DFT results

| Crystal | Space group | Case | Method | Remark | Result | observed |
|---|---|---|---|---|---|---|
| Al3Ir | P6_3/mmc | Co_Al (11-fold site), 16.7% Co-doped | HSE06 | - | density of electronic states g(E) within roughly 0.4 eV on either side of the Fermi level 0.354 states/eV per atom | - |
| AuLa5Rh2 | Fmmm | neutral Au_Rh (site 1 of 2), 32-site supercell, all Δμ = 0 relative to the elemental phases | r2SCAN+D3(BJ) | - | defect formation energy 0.07 eV | - |
| CuNi(100) surface | Pnma | 7.0 Å slab | r²SCAN | - | calculated E_gap 0.00 eV | - |
| Zr2PdSi2 | P4/mbm | neutral Si interstitial, 40-atom cell, from the pure elements | PET-MAD-S 1.6 (machine-learned potential) | - | defect formation energy 1.54 eV | - |
| HfP6Zr5 | C2/m | W_Zr (site 3 of 3), 1 in every 15 substituted | r²SCAN | - | unit-cell edge length a 6.445 Å; unit-cell edge length b 11.18 Å; c-axis length 6.445 Å; mean dopant-site bond length (CN = 6) 2.568 Å; volume change per atom -0.918 % | - |
| Sc5ZrRu6 | C2/m | Ti substituting for Sc (site 3 of 3), 1 in 10 | SOGGA | doubtful: it includes the strain energy of another functional's geometry | ΔE_sub -0.54 eV | - |
| Ag2AsS4Tl(010) surface | I222 | 10.2 Å slab | r²SCAN | - | surface energy σ 0.19 J m-2 | - |
| AlAsGa3P3 | Pmm2 | neutral Va_Ga (site 3 of 3), 32 atoms/cell | r²SCAN | doubtful: the moment doesn't fit the electron count, so bands are partly filled on this k-mesh | total spin moment per cell 1.796 μB; largest local spin magnetic moment μ_spin 0.371 μB | - |
| BiBrSr4Te2 | I4/mmm | - | r2SCAN+D3(BJ)-ATM | - | enthalpy of formation -1.88 eV/atom | - |
| Pt2Al3 | C2/m | - | mTASK | - | density of electronic states g(E) within roughly 0.4 eV on either side of the Fermi level 0.161 states/eV per atom | - |
| calcium titanium oxide | Imma | S_O (4-fold site), 1 in every 24 substituted | r2SCAN+D3(BJ)-ATM | - | calculated width of the largest electronic gap close to EF 2.148 eV; calculated HOMO-LUMO gap 2.148 eV | undoped CaTiO3 (perovskite, Pnma): band gap 3.5 eV (approximate) |
| Co2Hf3Rh | Cmmm | - | SevenNet-l3i5 (machine-learned potential) | - | enthalpy of formation -0.57 eV/atom | - |
| YHf2Rh3 | P4/mmm | - | r²SCAN | - | density of electronic states g(E) within roughly 0.4 eV on either side of the Fermi level 0.663 states/eV per atom | - |
| HfMgO4Zn | Cm | - | HSE06 | - | calculated density 6.144 g/cm³; mean nearest-neighbour distance 1.957 Å; unit-cell edge length a 11.21 Å; unit-cell edge length b 3.263 Å; c-axis length 5.121 Å; ∠(a, c) of the conventional cell 106.5 deg | - |
| Sr2Ir | Fm-3m | (110) surface, 10.1 Å film | HSE06 | doubtful: it includes the strain energy of another functional's geometry | surface energy σ 0.62 J m-2 | - |
| Cd7HgS6Te2 | P3m1 | neutral Cd_i, 48 atoms/cell | optB88-vdW | - | calculated HOMO-LUMO gap 0.000 eV | - |
| MgO4Sn3 | - | neutral Va_Mg in a sheet, 32-site supercell, all Δμ = 0 relative to the elemental phases | PBEsol | - | defect formation energy 4.79 eV | - |
| Cu2HfSe4Tl2(010) surface | C2/m | 7.7 Å slab | HISS+SOC | - | calculated E_gap 1.90 eV | - |
| Pu3Si2 | P4/mbm | Al substituting for Si, 1 in 12 | PBEsol | - | ΔE_sub 1.17 eV | - |
| InSSbSn(11-20) surface | R3m | 9.5 Å slab | HSE06 | doubtful: it includes the strain energy of another functional's geometry | surface energy σ 0.22 J m-2 | - |
| Hf2Ni2Pd2Sb4Ti | P1 | Co_Ni (site 1 of 2), 1 in every 6 substituted | r2SCAN+rVV10 | - | density of electronic states g(E) within roughly 0.4 eV on either side of the Fermi level 0.358 states/eV per atom | - |
| strontium metasilicate | P-1 | Na_Sr (site 3 of 3), 1 in every 6 substituted | PBEsol | - | ΔE_sub 5.04 eV | - |
| NiTa2Se6 | - | Bi substituting for Se (site 2 of 3) in a sheet, 1 in 18 | HISS | - | density of electronic states g(E) within roughly 0.4 eV on either side of the Fermi level 0.115 states/eV per atom | - |
| KLaFe2O6 | P4/mmm | - | r²SCAN | - | unit-cell edge length a 3.841 Å; c-axis length 7.666 Å | - |
| Rb4CuSi2O7 | P-1 | S substituting for O (site 3 of 4), 1 in 14 | r²SCAN | - | unit-cell edge length a 6.355 Å; unit-cell edge length b 7.342 Å; c-axis length 7.358 Å; mean separation between the doped site and its nearest neighbour (NN) 2.081 Å; volume change per atom 5.666 % | - |
| Pb2STe | - | sheet | r²SCAN | - | directionally averaged hole effective mass (harmonic mean) 0.433 m0 | - |
| GaI5Na4 | C2/m | - | r²SCAN | - | average volume per atom 34.3 Å³ per atom | - |
| BiCaLi(100) surface | Pnma | 11.5 Å slab | vdW-DF-C09 | doubtful: it includes the strain energy of another functional's geometry | surface energy σ 1.12 J m-2 | - |
| CoNi2 | - | film, in (001) orientation,, around 10 Å in thickness | PBEsol | - | density of electronic states g(E) within roughly 0.2 eV on either side of the Fermi level 1.470 states/eV per atom; largest local spin magnetic moment μ_spin 1.974 μB | - |
| pyrite-type N2Si(001) surface | - | 6.7 Å slab | PBEsol | - | CBM depth below vacuum 2.71 eV | - |
| Co3Ga4Mn | P4/mmm | - | r²SCAN | doubtful | enthalpy of formation -0.18 eV/atom | - |
| C4Cr2NbTa(11-20) surface | R-3m | 7.7 Å slab | HSE06 | - | workfunction 4.45 eV | - |